{"compound": "Hf3Se5Te", "space_group": "R3", "system": "2D sheet, layer count 2", "method": "PBE+D3(BJ)", "computed Eg [eV]": 0.20}
{"compound": "HfZrSi2", "system": "(100) film, about 11 Å thick (on the ordered crystal's own axes)", "method": "DFT (PBEsol)", "WF [eV]": 3.67}
{"compound": "GaInSc3N5", "space_group": "Cm", "method": "DFT (r2SCAN)", "relative permittivity εr (electronic contribution, averaged over directions)": 8.678}
{"compound": "2H-SiC", "space_group": "P63mc", "system": "neutral Si-on-C antisite, 36-atom cell, C-rich", "method": "PET-MAD-S 1.6 (machine-learned potential)", "defect formation energy [eV]": 5.36}